We ran r²SCAN + spin-orbit coupling on orthorhombic LiTl2VO4 in Cmc2_1 and found that its spin-orbit-induced spin splitting in the valence band is 3 meV and its spin-orbit-induced spin splitting in the conduction band is 37 meV.

When Ca2Ge3O8 in C2/m is calculated with r²SCAN + spin-orbit coupling, the spin-orbit-induced spin splitting in the valence band is 0.00 meV, the valence-band spin-splitting coefficient α is 0.00 eV Å, the spin-orbit-induced spin splitting in the conduction band is 0.00 meV and the linear spin-splitting coefficient of the conduction band is 0.00 eV Å.

When trigonal Fr3As2Br9 in P-3m1 is calculated with r²SCAN + spin-orbit coupling, the spin-orbit-induced spin splitting in the valence band is 0.00 meV, the valence-band spin-splitting coefficient α is 0.00 eV Å, the spin-orbit-induced spin splitting in the conduction band is 0.00 meV and the linear spin-splitting coefficient of the conduction band is 0.00 eV Å.

When C8H10O8P2U in P21/c is calculated with r²SCAN + spin-orbit coupling, the spin-orbit-induced spin splitting in the valence band is 0.00 meV, the valence-band spin-splitting coefficient α is 0.00 eV Å, the spin-orbit-induced spin splitting in the conduction band is 0.00 meV and the linear spin-splitting coefficient of the conduction band is 0.00 eV Å.

We ran r²SCAN + spin-orbit coupling on triclinic ReSeS in P-1 and found that its spin-orbit-induced spin splitting in the valence band is 0.00 meV, its valence-band spin-splitting coefficient α is 0.00 eV Å, its spin-orbit-induced spin splitting in the conduction band is 0.00 meV and its linear spin-splitting coefficient of the conduction band is 0.00 eV Å.

We ran r²SCAN + spin-orbit coupling on orthorhombic Au4ICl3 in Cmm2 and found that its spin-orbit-induced spin splitting in the valence band is 12 meV, its valence-band spin-splitting coefficient α is 0.28 eV Å, its spin-orbit-induced spin splitting in the conduction band is 8 meV and its linear spin-splitting coefficient of the conduction band is 0.18 eV Å.

We ran r²SCAN + spin-orbit coupling on orthorhombic Sr2SnS4 in Cmmm and found that its spin-orbit-induced spin splitting in the valence band is 0.00 meV, its valence-band spin-splitting coefficient α is 0.00 eV Å, its spin-orbit-induced spin splitting in the conduction band is 0.00 meV and its linear spin-splitting coefficient of the conduction band is 0.00 eV Å.

When hexagonal Na3Ba3As2P in P-62m is calculated with r²SCAN + spin-orbit coupling, the spin-orbit-induced spin splitting in the valence band is 0.00 meV and the spin-orbit-induced spin splitting in the conduction band is 0.00 meV.

We ran r²SCAN + spin-orbit coupling on orthorhombic SrLaAgS3 in Pnma and found that its spin-orbit-induced spin splitting in the valence band is 0.00 meV, its valence-band spin-splitting coefficient α is 0.00 eV Å, its spin-orbit-induced spin splitting in the conduction band is 0.00 meV and its linear spin-splitting coefficient of the conduction band is 0.00 eV Å.

We ran r²SCAN + spin-orbit coupling on orthorhombic MoF6 in Pnma and found that its spin-orbit-induced spin splitting in the valence band is 0.00 meV, its valence-band spin-splitting coefficient α is 0.00 eV Å, its spin-orbit-induced spin splitting in the conduction band is 0.00 meV and its linear spin-splitting coefficient of the conduction band is 0.00 eV Å.

When monoclinic C8H15F3N4O4 in P2_1 is calculated with r²SCAN + spin-orbit coupling, the spin-orbit-induced spin splitting in the valence band is 1 meV and the spin-orbit-induced spin splitting in the conduction band is 0.00 meV.

When dolomite-type BaTi(BO3)2 in R-3 is calculated with r²SCAN + spin-orbit coupling, the spin-orbit-induced spin splitting in the valence band is 0.00 meV, the valence-band spin-splitting coefficient α is 0.00 eV Å, the spin-orbit-induced spin splitting in the conduction band is 0.00 meV and the linear spin-splitting coefficient of the conduction band is 0.00 eV Å.

When monoclinic C4H12I5N in C2/c is calculated with r²SCAN + spin-orbit coupling, the spin-orbit-induced spin splitting in the valence band is 0.00 meV, the valence-band spin-splitting coefficient α is 0.00 eV Å, the spin-orbit-induced spin splitting in the conduction band is 0.00 meV and the linear spin-splitting coefficient of the conduction band is 0.00 eV Å.

When triclinic C9H10ClCuNO3P in P-1 is calculated with r²SCAN + spin-orbit coupling, the spin-orbit-induced spin splitting in the valence band is 0.00 meV, the valence-band spin-splitting coefficient α is 0.00 eV Å, the spin-orbit-induced spin splitting in the conduction band is 0.00 meV and the linear spin-splitting coefficient of the conduction band is 0.00 eV Å.

We ran r²SCAN + spin-orbit coupling on monoclinic C7H6AgF3N4O3S in P2_1 and found that its spin-orbit-induced spin splitting in the valence band is 0.00 meV, its valence-band spin-splitting coefficient α is 0.06 eV Å and its spin-orbit-induced spin splitting in the conduction band is 0.00 meV.

When monoclinic GeSbCl in P2/m is calculated with r²SCAN + spin-orbit coupling, the spin-orbit-induced spin splitting in the valence band is 0.00 meV, the valence-band spin-splitting coefficient α is 0.00 eV Å, the spin-orbit-induced spin splitting in the conduction band is 0.00 meV and the linear spin-splitting coefficient of the conduction band is 0.00 eV Å.